Calculated properties

compound & space group & system & method & remark & result & experiment \\
\hline
neodymium scandate & Pnma, No. 62 & - & DFT-r2SCAN & - & shear modulus 88 GPa; tensile modulus 227 GPa & - \\
ScBS3 & Pnma, No. 62 & - & DFT-r2SCAN & - & density 2.64 g/cm³; cohesion energy 5.03 eV/atom & - \\
intermetallic VCoSn4 & P4/nbm, No. 125 & - & DFT-r2SCAN & - & cell volume per atom 19.9 Å3/atom & - \\
Th2HSe & P4/nmm & - & DFT-r2SCAN & - & bulk modulus 83 GPa & - \\
Al2MgSiO6 & Cmcm, No. 63 & - & TASK & - & calculated band gap Eg 7.78 eV & - \\
intermetallic GdAl3 & Pm-3m, No. 221 & (211) face & DFT-r2SCAN & - & surface formation energy 1.12 J m-2 & - \\
Mg16PdTi15O48 (magnesium palladium titanium oxide) & R3, No. 146 & - & DFT-r2SCAN & - & formation energy from the elements -3.11 eV/atom & - \\
Ra3TeO6 & P-1, No. 2 & - & DFT-r2SCAN & - & EST (electron) 0.69 eV; self-trapped electron level depth 2.19 eV; electron self-trapping energy at a metal or metalloid site 0.69 eV & - \\
selenium(IV) oxide & P2_12_12_1, No. 19 & - & r2SCAN+D4 & - & formation energy from the elements -0.72 eV/atom & SeO2 (P42/mbc): formation enthalpy -56.36 kcal/mol (291 K) \\
PbBi2O4 (lead bismuth oxide) & P1, No. 1 & - & optB86b-vdW & - & E_exfol 21.3 meV Å⁻² & - \\
N2OC2F33P5 & R3m, No. 160 & - & r2SCAN+rVV10 & - & formation energy from the elements -2.44 eV/atom & - \\
Zr4CN & I4_1md, No. 109 & - & DFT-r2SCAN & - & magnetic moment per atom 0.00 Bohr magnetons per atom & - \\
intermetallic AgAu5 & R32, No. 155 & (11-23) face & DFT-r2SCAN & - & surface formation energy 0.97 J m-2 & - \\
V4BaSb2O16 & P-3, No. 147 & - & r2SCAN+rVV10 & - & calculated band gap Eg 2.75 eV & - \\
Sc4SnSe3 (scandium tin selenide) & I4/mmm, No. 139 & - & DFT-PBEsol & - & magnetic moment per atom 0.00 Bohr magnetons per atom & - \\
Ni29Al5P5 (nickel aluminum phosphide) & Pmmm, No. 47 & - & DFT-r2SCAN & the magnetic order is undecided & magnetic moment per atom 0.04 Bohr magnetons per atom & - \\